DFT results

Calculations on Mn4PdFe [Amm2] with MACE-MPA-0 (machine-learned potential) yield an E_f of 0.1 eV atom⁻¹. Calculations on trigonal Hf2ZrS4Te2 [No. 156] with DFT (LDA) (remark: doubtful: it includes the strain energy of another functional's geometry) yield an E_f of -1.4 eV atom⁻¹. With DFT (LDA), we obtain for trigonal Ba3CaRu2S9 [No. 164] an E_f of -1.3 eV atom⁻¹. Calculations on orthorhombic Zr4MoCN4 [No. 44] with DFT (r2SCAN) (remark: doubtful: it includes the strain energy of another functional's geometry) yield an E_f of -1.5 eV atom⁻¹. With DFT (PBEsol), we obtain for orthorhombic BaCdZnBi2 [No. 36] an E_f of -0.3 eV atom⁻¹. Calculations on monoclinic Co5Pd2Ni5 [No. 12] with DFT (r2SCAN) yield an E_f of 0.0 eV atom⁻¹. With rev-vdW-DF2, we obtain for hexagonal ReSeTe [No. 186] (remark: doubtful: it relaxed to a cell whose proportions differ from the given one's by over 8%) an E_f of 0.1 eV atom⁻¹. Calculations on triclinic Ni2Pd2Au3In2 [No. 2] (P-1 ordering, 43% unlike pairs) with DFT (r2SCAN) yield an E_f of -0.2 eV atom⁻¹.